DFT results

| Crystal | System | Theory | Remark | Result |
|---|---|---|---|---|
| amorphous Al2O3 with 7.2 OH per nm² | O atom (bonded to O and Al of the surface) of reacted atomic O (turned into HO2 (with OH from the slab, on Al)), coverage 0.90 per nm² | r2SCAN on r2SCAN+rVV10 geometries | one small patch, and a learned potential made the glass; the surface is metastable, as it has a lower form; other products may be lower; less sure, as electrons probably drifted into a level that the hole pulls down | Bader charge of O (with the core hole, counting its charge) -0.35 e; adsorbate's gain of Bader electrons with the core hole (which overstates the charge transfer) 0.59 |
| α-cristobalite SiO₂(101) with 4.9 Q³ silanols/nm² | surface O atom (bonded to H and Si, and to Ta of the adsorbate; level with the adsorbate-free surface's top heavy atom) beside the adsorbed product of the step O-TaCl4* + H2O → O-TaCl3(OH)* + HCl (earlier: TaCl5 binds at O-H and loses Cl as HCl), adsorbate coverage of 0.61 per nm² | r2SCAN on r2SCAN+rVV10 geometries | the product may have lower forms | Bader charge of O (ground state) -1.45 e; Bader charge of O (with the core hole, counting its charge) -0.88 e |
| baddeleyite-type HfO₂ | Bi incorporated on the Hf sublattice (Bi_Hf), charge +1, atom: O with 1 Bi at 2.14 Å and 3 Hf at 2.19 to 2.28 Å, 2.1 Å from the defect | DFT-r2SCAN | - | Bader charge of O (ground state) -1.25 e; change in the Bader charge of O (from the perfect crystal) 0.10 e |